First-principles data

reaction Rh(MeCp)(chd)* → Rh(chd)* + (MeCp)* on Rh(111) precovered with 1.3 (MeCp) per nm², 1.57 nm² cell, chd: 1,3-cyclohexadiene; r2SCAN+rVV10//rev-vdW-DF2 (remark: the same calculation in rev-vdW-DF2 missed its lab check on clean surfaces' barriers; the clean surface's value is doubtful; the saddle is mainly another motion than the bond's breaking; the slab's lower magnetic state isn't used); transition-state destabilization relative to the clean surface, both energies referenced to the gas (positive = less stable) 0.60 eV
the reaction Ir(C2H4)2(acac)* → Ir(C2H4)(acac)* + C2H4* on Ir(211) precovered with 2.2 B per nm², 1.82 nm² cell, acac: acetylacetonate; RPBE//rev-vdW-DF2 (remark: DFT didn't follow the whole path; the clean surface's value is doubtful); transition-state destabilization relative to the clean surface, both energies referenced to the gas (positive = less stable) 0.17 eV
the reaction H2* → 2 H* on Mo(110) precovered with 3.6 PF3 per nm², 1.12 nm² cell; optB88-vdW//rev-vdW-DF2 (remark: the same calculation in rev-vdW-DF2 missed its lab check on clean surfaces' barriers; the clean surface's value is doubtful); transition-state destabilization relative to the clean surface, both energies referenced to the gas (positive = less stable) -0.01 eV
the reaction Al(CH3)2Cl* → Al(CH3)2* + Cl* on Al/Co-terminated CoAl(110) precovered with 6.6 CO per nm², 0.91 nm² cell; RPBE//rev-vdW-DF2 (remark: it binds differently on the clean surface; the clean surface's value is doubtful); transition-state destabilization relative to the clean surface, both energies referenced to the gas (positive = less stable) 1.53 eV